First-principles data

Crystal; Space group; observed; Functional; Remark; E_form [eV per atom]
CuAg3Zn2Si2S8; P1; -; DFT-PBEsol; -; -0.52
Nb2SnO6; C2/m; -; r²SCAN+rVV10; doubtful: it includes the strain energy of another functional's geometry; -2.44
CaMg5Ag2; Immm; -; r²SCAN+SOC; doubtful: it includes the strain energy of another functional's geometry; -0.13
Nb2Te; P4/nmm; -; HSE06+D3(BJ); doubtful: it includes the strain energy of another functional's geometry; -0.36
CdS; R3m; CdS (α (hexagonal), P63mc): formation enthalpy = -162 kJ/mol (298 K); MS2; doubtful: it includes the strain energy of another functional's geometry; -0.62
HfRhPdSn; F-43m; -; r²SCAN+SOC; doubtful: it includes the strain energy of another functional's geometry; -0.74
InGa3BP5; R3m; -; DFT (r2SCAN); -; -0.28
MgHf3N; Cmcm; -; BEEF-vdW; doubtful: it includes the strain energy of another functional's geometry; -0.64
Rb3Na6Sb2AsO12; I222; -; LAK; doubtful: it includes the strain energy of another functional's geometry; -1.90
In4Ga2SbP5; C2/m; -; PET-OMat-S (machine-learned potential); -; 0.04
Ag2Cu7; I4/mmm; -; DFT (r2SCAN); -; 0.05
Sn2GeCl8; P21/c; -; r²SCAN+rVV10; -; -1.07
Zr3FeN; Cmcm; -; PET-OMat-S (machine-learned potential); -; -0.86
ordered In0.25Ga0.75As0.25P0.25Sb0.5; I2_12_12_1; -; PBEsol+D3(BJ); doubtful: it includes the strain energy of another functional's geometry; -0.12
V4Co3Ru; Im-3m; -; PET-OMat-S (machine-learned potential); -; -0.11
Zr2GeSiO8; C2; -; DFT (r2SCAN); doubtful: it includes the strain energy of another functional's geometry; -2.92
BaMgLaBiO5; Imm2; -; WC; -; -2.68
Hf6C3N2O; C2/m; -; DFT (r2SCAN); -; -1.71
Ag2GeSbS4; Pmn21; -; hybrid DFT (HSE06); doubtful: it includes the strain energy of another functional's geometry; -0.17
Sc6PtSe5; C2/m; -; DFT-PBEsol; -; -1.59
Sn2Si4GeC; Pm; -; PET-OMat-S (machine-learned potential); -; 0.31
SrNbNO2; I4cm; -; MS-B86bl; -; -2.18
InNiO3; R3c; -; WC; doubtful: it includes the strain energy of another functional's geometry; -1.18
ScNb2Rh9; P4/mmm; -; vdW-DF-cx; -; -0.58